First-principles data

crystal & space group & theory & bulk modulus [GPa] \\
\hline
Li5Fe3Ti2O10 & P-1 & r2SCAN+U & 120 \\